DFT results

| formula | symmetry | system | method | result |
|---|---|---|---|---|
| Ba₂SrSnS₄ (barium strontium tin sulfide) | No. 74 | hole carriers | HSE06 + SOC | maximum power factor per unit relaxation time (PF/τ) at 300 K 25 ×10¹⁰ W/(m K² s); maximum power factor per unit relaxation time (PF/τ) at 600 K 45 ×10¹⁰ W/(m K² s); maximum power factor per unit relaxation time (PF/τ) at 900 K 48 ×10¹⁰ W/(m K² s) |
| HfW2O8 | P213 | - | r²SCAN | E_f -2.7 eV/atom |
| SiSe | Cmc21 | - | r²SCAN+rVV10 and r²SCAN | effective longitudinal optical phonon frequency 16 meV |
| SiOF2 | P21 | - | r²SCAN+rVV10 | vibrational Helmholtz energy A_vib at 50 K 86 meV atom⁻¹; vibrational Helmholtz energy A_vib at 100 K 83 meV atom⁻¹; vibrational Helmholtz energy A_vib at 200 K 71 meV atom⁻¹; vibrational Helmholtz energy A_vib at 298 K 52 meV atom⁻¹; vibrational Helmholtz energy A_vib at 600 K -37 meV atom⁻¹; vibrational Helmholtz energy A_vib at 1000 K -207 meV atom⁻¹ |